Computed values

We ran DFT-r2SCAN on NiBiTe in No. 156 and found that its cell length a is 3.930 angstrom and its c-axis length is 5.447 angstrom.

We ran r2SCAN+rVV10 on Nb substituting for Te (6-fold site) in Te4O9 in R-3 (1 in 8) and found that its cell length a is 9.401 angstrom, its c-axis length is 14.19 angstrom, its average distance from the dopant site to its 6 nearest neighbors is 1.977 angstrom and its relative change in mean atomic volume is -0.382 %.

We ran DFT-r2SCAN on Cd3Zn2SSe4 in No. 8 and found that its cell length a is 7.199 angstrom, its lattice parameter b is 4.156 angstrom and its c-axis length is 17.31 angstrom.

We ran DFT-r2SCAN on La replacing Ba (site 2 of 2) in Ba2NiP in No. 160 (1 in 14) and found that its cell length a is 4.167 angstrom, its c-axis length is 25.98 angstrom, its average distance from the dopant site to its 6 nearest neighbors is 2.917 angstrom and its relative change in mean atomic volume is -1.345 %.

When Ga5PSb4 in No. 82 is calculated with DFT-r2SCAN, the cell length a is 9.461 angstrom and the c-axis length is 5.992 angstrom.

When Ni3Sn2In in No. 63 is calculated with DFT-r2SCAN, the cell length a is 11.89 angstrom, the lattice parameter b is 6.843 angstrom, the c-axis length is 5.049 angstrom, the mass per unit volume is 8.541 g/cm^3, the average nearest-neighbor distance ⟨dNN⟩ is 2.566 angstrom and the mean In–neighbor distance (6 nearest neighbors) is 2.646 angstrom.

We ran DFT-r2SCAN on Ni replacing Cu in YCu6O8Cl in No. 225 (1 in 12) and found that its cell length a is 9.154 angstrom, its average distance from the dopant site to its 4 nearest neighbors is 1.856 angstrom and its relative change in mean atomic volume is -0.550 %.

We ran DFT-PBEsol on Hf replacing U in L21 UNi2In (1 in 8) and found that its cell length a is 6.357 angstrom, its average distance from the dopant site to its 8 nearest neighbors is 2.779 angstrom and its relative change in mean atomic volume is -0.916 %.